Simulation summary

compound, functional, remark, barrier height from the adsorbed reactant to the transition state [eV]
reaction MoO* → Mo* + O* on Mo/N-terminated β-Mo2N(001), RPBE//rev-vdW-DF2, the saddle has no imaginary mode on a rigid slab, 1.20
the reaction AlHF* → AlH* + F* on W(110), r2SCAN+rVV10//rev-vdW-DF2, the same calculation in rev-vdW-DF2 missed its lab check, 1.26
reaction Rh(cyclo[CCHCHCHCH])(C2H4)2* → Rh(C2H4)2* + cyclo[CCHCHCHCH]* on Si-terminated MnP-type RhSi(011) (axes b < a < c), r2SCAN+rVV10//rev-vdW-DF2, "the same calculation in rev-vdW-DF2 missed its lab check; the saddle has no imaginary mode on a rigid slab; the barrier may be too low, as DFT didn't follow the whole path", 0.99
Al–Cl bond cleavage in adsorbed Al(N(CH3)2)Cl to give adsorbed Al(N(CH3)2) and Cl on Al/Co-terminated CoAl(110), RPBE//rev-vdW-DF2, -, 0.38